[PET-OMat-S+D3(BJ) (machine-learned potential)] C8H6F3NO [P-1] (remark: without LO-TO splitting): highest phonon wavenumber at q = 0 (without LO–TO splitting) = 3358 cm^-1